[r2SCAN meta-GGA] ScNb₂Si₂ (space group I4/mmm): density ρ = 5.33 g/cc, signed distance to the hull of all other phases (positive above) = 179 meV atom⁻¹, cohesive energy (E_coh) = 5.86 eV/atom, density of states at the Fermi level = 0.34 per eV per atom
[r2SCAN+rVV10] CuFe2O2F4 (space group P21/c): maximum altermagnetic spin splitting = 0.25 eV, mean altermagnetic band splitting = 0.036 eV, stabilization energy of the best altermagnetic state over the best non-altermagnetic state = 15.6 meV per magnetic atom
[r2SCAN meta-GGA] RbNa2FeO2 (space group I4/mmm): density ρ = 3.45 g/cc, signed distance to the hull of all other phases (positive above) = 50 meV atom⁻¹, cohesive energy (E_coh) = 3.46 eV/atom
[r2SCAN meta-GGA] V₂SiB₂ (space group P6₃/mmc), no spin: computed bandgap energy = 0.0 eV
[r2SCAN meta-GGA] GdCu₃Al₂ (space group Cmmm): site magnetic moment (max.) = 7.11 μB, Js = 0.00 T, spin polarization ratio at the Fermi energy (absolute value) = 0.0 %, E(lowest non-FM order) − E(FM) = -14 meV per magnetic atom
[PBEsol, harmonic] Cs₂BiClF₄ (space group P4/mmm), at: M: lowest non-acoustic phonon frequency at Γ using the PBEsol functional (negative values denote imaginary modes) = -66 cm⁻¹, PBEsol wavenumber of the highest mode at q = 0 with no LO-TO correction = 366 cm⁻¹, lowest cell-doubling zone-boundary phonon frequency from PBEsol (imaginary frequencies given as negative) = -66 cm⁻¹, GGA-PBEsol frequency of the leading phonon instability (negative, 0 if absent) = -66 cm⁻¹, maximum lattice vibrational frequency at the PBEsol level = 396 cm⁻¹, GGA-PBEsol frequency ω of the lowest phonon branch at q = M (imaginary values listed as negative) = -25 cm⁻¹
[r2SCAN meta-GGA] Lu₂Cu₂In (space group P4/mbm): E_form = -0.4 eV/atom
[r2SCAN meta-GGA] Na₅Fe₂OsO₈ (space group P1̄): site magnetic moment (max.) = 3.83 μB, Js = 0.47 T